With HSE06, we obtain for Ba3CoO5 (space group I4/mcm) a calculated direct band gap of 1.91 eV and a calculated Eg^SOC of 1.88 eV. Calculations on D023 HfAl₃ with r2SCAN, for the best-conducting or the mean polarisation (remark: above a zero of ε1 at 0.88 eV that is too damped to count) yield a ħω_p of the lowest plasmon (most conductive polarisation or polarisation average) of 16.59 eV. Calculations on Na₆SrBr₈ (space group Fm-3m) with r²SCAN yield a shear modulus of 11 GPa and a Young's modulus E of 28 GPa. Calculations on ZrTe (space group P-6m2) with r2SCAN+rVV10 yield a degree of current spin polarization (negative when minority-spin dominated) of 0.00 %, an RMS Fermi velocity vF,rms of 2.78 10⁵ m/s, a lowest plasma frequency ωp along any direction of 0.92 eV, a resistivity–mean free path product of 164.9 10⁻¹⁶ Ω m², a product of bulk resistivity and mean free path along the most favourable axis of 139.6 10⁻¹⁶ Ω m² and a resistivity × electron MFP, worst axis of 181.3 10⁻¹⁶ Ω m². With r2SCAN+rVV10, we obtain for ZrNbMo (space group P4/nmm) a crystal density of 8.34 g cm⁻³, a formation energy ΔEcp relative to the most competing phases of 71 meV/atom, a cohesive energy of the solid of 6.27 eV/atom and a DOS(EF) of 1.12 per eV per atom. Calculations on Sr₅TaN₅ (space group Pbcm) with r²SCAN yield a crystal density of 5.44 g cm⁻³, a formation energy ΔEcp relative to the most competing phases of -84 meV/atom and a cohesive energy of the solid of 4.85 eV/atom. Calculations on Cd₃Nb₂O₈ (space group Cmce) with HSE06 yield a magnetic moment of 0.00 μ_B/atom. With r2SCAN+rVV10, we obtain for rock salt ScN a crystal density of 4.33 g cm⁻³, a formation energy ΔEcp relative to the most competing phases of -289 meV/atom and a cohesive energy of the solid of 6.76 eV/atom. When it is measured, the density is 4.34 g/cm³ (NaCl type, 298 K) and the cohesive energy is 6.7 eV per atom (rock-salt). Calculations on chalcopyrite MgGeAs₂ with r²SCAN yield a κL along a at 300 K (BTE, r2SCAN) of 15.24 W/(m K), a κ_lat,b (300 K, BTE, r2SCAN) of 15.24 W/(m K), a lattice thermal conductivity along [001] at 300 K obtained by solving the BTE with r2SCAN force constants of 17.08 W/(m K), a phonon mean-free-path at a normalised accumulated thermal conductivity of 0.5 at 300 K (Peierls–Boltzmann equation, r²SCAN) of 169.4 nm, an isotope-pure κph at T = 300 K, averaged over directions (BTE, r2SCAN) of 16.21 W/(m K) and a 4-phonon to total scattering rate ratio for heat-carrying modes (phonon BTE, r2SCAN, 300 K) of 10.0 %. With r²SCAN, we obtain for Ho₂Pt₂Cd₃ (space group Cmmm) a volume of 22.1 Å^3/atom. Calculations on MgCdTeSe (space group R3m) with derived from AMSET without the carriers' screening of phonons (r2SCAN's bands fitted to HSE06's, with spin-orbit coupling), and from the phonons' Boltzmann equation (r2SCAN+rVV10) yield a dimensionless figure of merit at 600 K, optimised over electron concentration, with the phonon thermal conductivity scaled from 300 K of 0.078. With r²SCAN, we obtain for PbTi₂O₆ (20-1) (space group C2/m) a surface energy σ of 0.94 J/m^2. With Boltzmann equation in PET-MAD, on a structure that the potential relaxed and DFT didn't, we obtain for Li₂ZnSnSe₄ (space group I-42m) (temperature: 300) a relative coherence contribution to the lattice thermal conductivity at 300 K (BTE, machine-learned potential) of 0.78 %, a relative weight of the four-phonon channel in the scattering of phonons that carry heat, from MLIP-based Boltzmann transport at 300 K of 17.6 %, a Λ50 at 300 K (phonon BTE, MLIP) of 78.8 nm, a BTE-calculated a-axis lattice thermal conductivity κL at T = 300 K using a machine learning potential (MLP) of 12.61 W/(m K), a bb component of the lattice thermal conductivity tensor at 300 K (BTE with MLIP force constants) of 12.61 W/(m K) and a lattice thermal conductivity along [001] at 300 K obtained by solving the BTE with MLIP force constants of 5.85 W/(m K). With r2SCAN+U, we obtain for LiV₄O₁₀ (space group P2₁) a crystal density of 3.28 g cm⁻³ and a formation energy ΔEcp relative to the most competing phases of 28 meV/atom. Calculations on Bi₂Sb₂S₃ (space group R-3m) with optB86b-vdW yield a ΔHf of -0.28 eV/atom. Calculations on Nd₂Ti₂O₅S₂ (space group I4/mmm) with r2SCAN+rVV10 yield a ΔHf of -3.21 eV/atom. With AMSET without the carriers' screening of phonons (r2SCAN's bands fitted to HSE06's, with spin-orbit coupling), we obtain for Zn3In2Te6 (space group C2) (temperature: 900, bands: hse06, carriers: holes, doping: 19) a p-type Seebeck coefficient S (10¹⁹ cm⁻³, 900 K, AMSET) of 422 uV/K, a (S²σ)_max for hole doping (AMSET, T = 900 K) of 13.7 μW/(cm K²), a p-type PF_max (AMSET, best axis, 900 K) of 15.7 μW/(cm K²), an AMSET peak σS² along the most favorable axis divided by σS² along the least favorable axis at equal p-type doping and 900 K of 1.3 and a figure of merit zT at 900 K and optimal hole doping, using an assumed value of κl of 0.79. With r²SCAN, we obtain for Ca2SnGeN4 (space group I-42m) a crystal density of 4.51 g cm⁻³, a formation energy ΔEcp relative to the most competing phases of 214 meV/atom and a cohesive energy of the solid of 4.30 eV/atom. Calculations on NiAs-type MgSe (temperature: 300) with HSE06 yield a phonon thermal conductivity in the direction of highest conductivity at 300 K from HSE06 Boltzmann transport calculations of 5.85 W/(m K), a mean lattice contribution to the thermal conductivity at 300 K with all elements monoisotopic (Boltzmann equation, HSE06) of 4.81 W/(m K), a 4-phonon scattering normalised by total scattering for heat-transporting modes at 300 K (phonon Boltzmann equation, HSE06 hybrid DFT) of 8.8 %, a Λ50 at 300 K (phonon BTE, HSE06) of 11.0 nm, an a-axis lattice thermal conductivity at 300 K (BTE, HSE06) of 4.08 W/(m K) and a lattice thermal conductivity κb at 300 K from HSE06 BTE calculations of 4.08 W/(m K). Calculations on Rh5B2 (space group C2/c) with r²SCAN yield a crystal density of 10.91 g cm⁻³, a formation energy ΔEcp relative to the most competing phases of 36 meV/atom, a cohesive energy of the solid of 5.89 eV/atom and a DOS(EF) of 0.98 per eV per atom. Calculations on double perovskite Ba2ScNbO6 (space group Fm-3m) with r²SCAN yield a ΔHf of -3.42 eV/atom. Calculations on In3Se2S2 (space group R-3m) with r²SCAN yield an RMS Fermi velocity vF,rms of 8.54 10⁵ m/s, a plasma energy along the a direction of 4.01 eV, an intraband plasma frequency for b-axis polarisation of 4.01 eV and a plasma frequency along the c axis of 0.98 eV. Calculations on CoCrO₄ (space group Cmcm) with Boltzmann equation in r2SCAN+U yield a relative contribution of phonon coherences to the lattice thermal conductivity at 300 K (BTE, r2SCAN+U) of 3.22 % and a mean relative phonon linewidth at 300 K (BTE, r2SCAN+U) of 1.76 %. With r²SCAN, we obtain for Y₃Zn₄Si₄ (121) (space group Immm) a work function of 3.86 eV.